Formula  Symmetry  Case  Functional  Remark  Result
Rb₂Cd₂SSe₂  C2/m  neutral Cd vacancy, 28-atom supercell  r2SCAN  doubtful  net spin magnetic moment per cell 1.996 μ_B
YGaI₄  C2/m  neutral Y on the Ga site, 36-atom supercell  rVV10  doubtful  net spin magnetic moment per cell 0.259 μ_B; maximum site-projected spin moment 0.057 μ_B
BaBi₂F₁₂  P1̄  neutral F vacancy (site 5 of 6), 30-atom supercell  r2SCAN+D3(BJ)  -  net spin magnetic moment per cell 1 μ_B; maximum site-projected spin moment 0.215 μ_B
YScAs₂O₈  I4̄m2  neutral As vacancy (site 1 of 2), 36-atom supercell  PBEsol  -  net spin magnetic moment per cell 5 μ_B; maximum site-projected spin moment 1.049 μ_B
BeHg2Te3  P3m1  Bi substituting for Te (site 4 of 6), 1 in 24  r2SCAN+rVV10  doubtful: the moment doesn't fit the electron count, so bands are partly filled on this k-mesh  net spin magnetic moment per cell 0.556 μ_B; maximum site-projected spin moment 0.079 μ_B
Cs₂V₅O₁₃  I4mm  S incorporated on the O sublattice (site 4 of 4), substitution level 1/26  r2SCAN+D3(BJ)  -  net spin magnetic moment per cell 2 μ_B; maximum site-projected spin moment 0.640 μ_B
In4P3As  P3m1  Sn substituting for In (site 4 of 8), 1 in 24  WC  doubtful  net spin magnetic moment per cell 0.224 μ_B; maximum site-projected spin moment 0.027 μ_B
ScAl₄N₅  I4̄m2  neutral Sc vacancy, 50-atom supercell  optPBE-vdW  -  net spin magnetic moment per cell 3 μ_B; maximum site-projected spin moment 0.417 μ_B